tetragonal ScZrTiTaO8 (No. 82)
functional: DFT (PBEsol)
remark: doubtful: it includes the strain energy of another functional's geometry
mixing energy relative to ScTi2TaO8 and ScZr2TaO8 in the I-4 structure: 13.04 meV atom⁻¹